[r²SCAN] cristobalite-type BAsO4 [I-4], at 600 K: third-order anharmonic force in classically sampled thermal configurations as a percent of the harmonic force = 18, percentage of the inverse lifetime of heat-carrying phonons due to four-phonon collisions = 18, Wigner coherence term as a percentage of total κL = 2
[r²SCAN+U] Ba4CoNbO8 [Cmmm, orthorhombic], temp. 300 K: third-order anharmonic force in classically sampled thermal configurations as a percent of the harmonic force = 15, percentage of the inverse lifetime of heat-carrying phonons due to four-phonon collisions = 7, Wigner coherence term as a percentage of total κL = 8
[r²SCAN+U] FeGeF6 [P-1, triclinic], temp. 600 K: third-order anharmonic force in classically sampled thermal configurations as a percent of the harmonic force = 24, percentage of the inverse lifetime of heat-carrying phonons due to four-phonon collisions = 26, Wigner coherence term as a percentage of total κL = 25
[r²SCAN+U] Bi2CoRuO8 [Cmmm], at 600 K: third-order anharmonic force in classically sampled thermal configurations as a percent of the harmonic force = 22, percentage of the inverse lifetime of heat-carrying phonons due to four-phonon collisions = 11, Wigner coherence term as a percentage of total κL = 8
[r²SCAN+rVV10] ZnGaAlTeSe3 [P1, triclinic], temp. 600 K: third-order anharmonic force in classically sampled thermal configurations as a percent of the harmonic force = 25, percentage of the inverse lifetime of heat-carrying phonons due to four-phonon collisions = 14, Wigner coherence term as a percentage of total κL = 2
[r²SCAN+rVV10] suredaite (PbSnS3), temp. 300 K: third-order anharmonic force in classically sampled thermal configurations as a percent of the harmonic force = 17, percentage of the inverse lifetime of heat-carrying phonons due to four-phonon collisions = 9, Wigner coherence term as a percentage of total κL = 9
[r²SCAN+U] YCo3O6 [C2/m, monoclinic], temp. 300 K: third-order anharmonic force in classically sampled thermal configurations as a percent of the harmonic force = 13, percentage of the inverse lifetime of heat-carrying phonons due to four-phonon collisions = 4, Wigner coherence term as a percentage of total κL = 1
[r²SCAN+rVV10] Ba2SrBi2 [P-3m1, trigonal], temp. 600 K: third-order anharmonic force in classically sampled thermal configurations as a percent of the harmonic force = 29, percentage of the inverse lifetime of heat-carrying phonons due to four-phonon collisions = 17, Wigner coherence term as a percentage of total κL = 20
[r²SCAN] Ba2CaCu3F14 [C2/c, monoclinic], temp. 300 K: third-order anharmonic force in classically sampled thermal configurations as a percent of the harmonic force = 21, percentage of the inverse lifetime of heat-carrying phonons due to four-phonon collisions = 12, Wigner coherence term as a percentage of total κL = 37
[r²SCAN] spinel CuInSnS4 [Imma, orthorhombic], temp. 600 K: third-order anharmonic force in classically sampled thermal configurations as a percent of the harmonic force = 27, percentage of the inverse lifetime of heat-carrying phonons due to four-phonon collisions = 19, Wigner coherence term as a percentage of total κL = 14
[r²SCAN] G-lanthanum disilicate, temp. 600 K: third-order anharmonic force in classically sampled thermal configurations as a percent of the harmonic force = 20, percentage of the inverse lifetime of heat-carrying phonons due to four-phonon collisions = 19, Wigner coherence term as a percentage of total κL = 58
[r²SCAN] HfZrSi2O8 [I-4m2], at 600 K: third-order anharmonic force in classically sampled thermal configurations as a percent of the harmonic force = 17, percentage of the inverse lifetime of heat-carrying phonons due to four-phonon collisions = 7, Wigner coherence term as a percentage of total κL = 7
[r²SCAN] BaAuSF [Cmme, orthorhombic], temp. 300 K: third-order anharmonic force in classically sampled thermal configurations as a percent of the harmonic force = 24, percentage of the inverse lifetime of heat-carrying phonons due to four-phonon collisions = 23, Wigner coherence term as a percentage of total κL = 4
[r²SCAN] CuAl2CrTi2S8 [Cm], at 300 K: third-order anharmonic force in classically sampled thermal configurations as a percent of the harmonic force = 18, percentage of the inverse lifetime of heat-carrying phonons due to four-phonon collisions = 5, Wigner coherence term as a percentage of total κL = 2
[r²SCAN+U] CrSn(PO4)2 [P21/m], at 600 K: third-order anharmonic force in classically sampled thermal configurations as a percent of the harmonic force = 18, percentage of the inverse lifetime of heat-carrying phonons due to four-phonon collisions = 18, Wigner coherence term as a percentage of total κL = 18
[r²SCAN+U] Sr2FePtO6 [P21/c, monoclinic], temp. 300 K: third-order anharmonic force in classically sampled thermal configurations as a percent of the harmonic force = 16, percentage of the inverse lifetime of heat-carrying phonons due to four-phonon collisions = 16, Wigner coherence term as a percentage of total κL = 17